Q: What does DFT (PBEsol) give for tetragonal PtRh$_{2}$Sc (P4/mmm)?
A: The computed E$_{gap}$ is 0.00 eV.

Task: estimate the LDA (VWN) result for Zr5Ga (Cmmm).
Answer: computed E$_{gap}$ 0.00 eV

Task: estimate the hybrid DFT (HSE06) result for monoclinic SnLi$_{4}$SiS$_{6}$ (Cm).
Answer: computed E$_{gap}$ 3.53 eV

Q: What does HISS give for rhombohedral Cd$_{3}$HgS$_{2}$Se$_{2}$ (R3m) (remark: doubtful)?
A: The computed E$_{gap}$ is 0.24 eV.

Task: estimate the hybrid DFT (HSE06) result for orthorhombic ordered GaAs$_{0.25}$Sb$_{0.75}$ (Pmm2).
Answer: computed E$_{gap}$ 0.59 eV
Experiment gives GaAs0.25Sb0.75 (alloy, F-43m) a band gap of 0.68 eV (polycrystal, 300 K, optical).

Task: estimate the GW (G0W0 from HSE06) result for tetragonal ZnMgGeS$_{4}$ (I-4).
Answer: computed E$_{gap}$ 4.29 eV

Task: estimate the DD-r2SCANH result for rocksaline MoMgN$_{2}$ (-1% uniaxial strain along [0001]).
Answer: computed E$_{gap}$ 1.14 eV

Q: What does HSE03 give for tetragonal SnRh$_{2}$Cr (I4/mmm)?
A: The computed E$_{gap}$ is 0.00 eV.

Task: estimate the r2SCAN+D3(BJ) result for orthorhombic LaBrI$_{2}$ (Cmcm) (-3% biaxial strain in the (010) plane).
Answer: computed E$_{gap}$ 2.38 eV

Task: estimate the HSE06@PBE result for rhombohedral CdK$_{4}$P$_{2}$ (R-3m).
Answer: computed E$_{gap}$ 1.52 eV

Task: estimate the DFT (PBEsol) result for tetragonal ordered Ba$_{0.5}$Ca$_{0.5}$Te (P4/mmm).
Answer: computed E$_{gap}$ 1.37 eV

Task: estimate the WC result for rhombohedral LaRbSSe (R3m).
Answer: computed E$_{gap}$ 2.29 eV

Q: What does hybrid DFT (HSE06) give for orthorhombic Ga$_{3}$Ni$_{3}$Co$_{3}$ZrHf$_{2}$ (Imm2)?
A: The computed E$_{gap}$ is 0.00 eV.

Q: What does hybrid DFT (HSE06) give for tetragonal ZnMg$_{2}$N$_{2}$ (I4/mmm) (-3.6% biaxial strain in the (100) plane)?
A: The computed E$_{gap}$ is 0.88 eV.

Task: estimate the hybrid DFT (HSE06) result for trigonal YLa$_{5}$O$_{9}$ (P31m).
Answer: computed E$_{gap}$ 5.35 eV

Q: What does hybrid DFT (HSE06) give for tetragonal LuNaK$_{2}$F$_{6}$ (I4/m)?
A: The computed E$_{gap}$ is 8.60 eV.